Computed values

## Ti$_2$Nb$_2$CN$_3$ (P2/m)
SevenNet-0 (machine-learned potential) results
remark: without LO-TO splitting
highest Γ-point phonon frequency: 682 cm-1

## VRb$_2$Cl$_3$F (Immm), +0.8% strain applied along the [001] axis
HSE06 hybrid DFT results
remark: not the ground state; without LO-TO splitting
highest Γ-point phonon frequency: 344 cm-1

## hcp Fe, biaxially strained by +1.5% in the (11-20) plane
HSE06 hybrid DFT results
remark: without LO-TO splitting
highest Γ-point phonon frequency: 312 cm-1

## Ca$_2$MgBiAs (calcium magnesium bismuth arsenide) (Cmc2$_1$)
PET-OMat-S (machine-learned potential) results
remark: without LO-TO splitting
highest Γ-point phonon frequency: 267 cm-1

## Al$_3$B$_2$As$_4$Sb (R3m)
DFT (PBEsol) results
remark: without LO-TO splitting
highest Γ-point phonon frequency: 634 cm-1

## ZrAuAl (F-43m)
PET-OMAD-S (machine-learned potential) results
remark: without LO-TO splitting
highest Γ-point phonon frequency: 262 cm-1

## CdGaAsSe (R3m), on the lattice of CdInAsSe
DFT (PBEsol) results
remark: without LO-TO splitting
highest Γ-point phonon frequency: 200 cm-1

## CdSiPBi (I2$_1$2$_1$2$_1$), +1.2% strain applied along the [010] axis
PET-OMat-S (machine-learned potential) results
remark: without LO-TO splitting
highest Γ-point phonon frequency: 393 cm-1

## Cd$_2$MnS$_3$ (cadmium manganese sulfide) (P6$_3$mc)
MACE-MPA-0 (machine-learned potential) results
remark: not the ground state; without LO-TO splitting
highest Γ-point phonon frequency: 295 cm-1

## GaHg$_2$CuTe$_3$S (Cm), biaxially strained by +2.4% in the (001) plane
r2SCAN meta-GGA results
remark: without LO-TO splitting
highest Γ-point phonon frequency: 279 cm-1

## Mg$_2$CdZnS$_4$ (magnesium cadmium zinc sulfide) (P-4m2)
DFT (PBEsol) results
remark: without LO-TO splitting
highest Γ-point phonon frequency: 400 cm-1

## ScLiSTe (P3m1)
r2SCAN meta-GGA results
remark: without LO-TO splitting
highest Γ-point phonon frequency: 395 cm-1

## FeB$_2$ (iron boride) (Pmmn), with the lattice vectors of RuB$_2$
r2SCAN meta-GGA results
remark: without LO-TO splitting
highest Γ-point phonon frequency: 714 cm-1

## TiS (P-62m)
SevenNet-0 (machine-learned potential) results
remark: without LO-TO splitting
highest Γ-point phonon frequency: 375 cm-1

## Ca$_4$Au$_4$Bi$_3$As (calcium gold bismuth arsenide) (Imm2)
r2SCAN meta-GGA results
remark: without LO-TO splitting
highest Γ-point phonon frequency: 205 cm-1

## FeK$_2$GeTe$_4$ (I-42m), +0.5% strain applied along the [001] axis
SevenNet-l3i5+D3(BJ) (machine-learned potential) results
remark: without LO-TO splitting
highest Γ-point phonon frequency: 201 cm-1

## La2CCl2 (P-3m1), on the lattice of Gd2CCl2
r2SCAN+D3(BJ) results
remark: without LO-TO splitting
highest Γ-point phonon frequency: 513 cm-1

## Cu2CdSiS4 (Pmn21), -1.5% uniaxial strain along [010]
DFT (PBEsol) results
remark: without LO-TO splitting
highest Γ-point phonon frequency: 515 cm-1

## CuPt-ordered Ga$_2$AsP (R3m)
r2SCAN meta-GGA results
remark: without LO-TO splitting
highest Γ-point phonon frequency: 356 cm-1

## NaInTiF6 (P312)
r2SCAN meta-GGA results
remark: without LO-TO splitting
highest Γ-point phonon frequency: 581 cm-1

## LuScZnIn intermetallic (I4/mmm), biaxially strained by -3% in the (110) plane
r2SCAN meta-GGA results
remark: without LO-TO splitting
highest Γ-point phonon frequency: 215 cm-1

## Ga$_2$In$_5$P$_5$As$_2$ (R3m), under 2 GPa
DFT (PBEsol) results
remark: without LO-TO splitting
highest Γ-point phonon frequency: 371 cm-1

## Pb$_2$CdSnSe$_4$ (lead cadmium tin selenide) (R3m), +1.6% [0001] uniaxial strain, lateral dimensions fixed
DFT (PBEsol) results
remark: without LO-TO splitting
highest Γ-point phonon frequency: 154 cm-1

## InZnAsSe (R3m)
DFT (PBEsol) results
remark: without LO-TO splitting
highest Γ-point phonon frequency: 231 cm-1

## CoSiN$_2$ (P6$_3$/mmc), with the lattice vectors of CoCN$_2$
HSE06 hybrid DFT results
remark: without LO-TO splitting
highest Γ-point phonon frequency: 1441 cm-1

## graphite (C) (P6$_3$/mmc)
vdW-DF3-opt1 results
remark: without LO-TO splitting
highest Γ-point phonon frequency: 1582 cm-1
experiment: highest zone-centre phonon 1588 cm⁻¹ (graphite, E1u infrared-active mode, infrared spectroscopy)

## Li2GaBO4 (I-4)
r2SCAN meta-GGA results
remark: without LO-TO splitting
highest Γ-point phonon frequency: 869 cm-1

## Y$_2$SeS (R3m)
HSE06 hybrid DFT results
remark: without LO-TO splitting
highest Γ-point phonon frequency: 321 cm-1

## In$_2$PAs (P3m1)
MACE-MPA-0 (machine-learned potential) results
remark: without LO-TO splitting
highest Γ-point phonon frequency: 323 cm-1

## Sb2CrO2Se3 (I4/mmm)
SevenNet-0 (machine-learned potential) results
remark: without LO-TO splitting
highest Γ-point phonon frequency: 413 cm-1

## Hf$_3$Fe$_2$Ni intermetallic (P4/mmm), +3% [100] uniaxial strain, lateral dimensions fixed
HSE06 hybrid DFT results
remark: without LO-TO splitting
highest Γ-point phonon frequency: 242 cm-1

## SrCaCd$_2$Sn$_2$ intermetallic (P3m1), with the lattice vectors of SrCaZn$_2$Sn$_2$
r2SCAN meta-GGA results
remark: doubtful: it relaxed to a cell whose proportions differ from the given one's by over 8%; without LO-TO splitting
highest Γ-point phonon frequency: 204 cm-1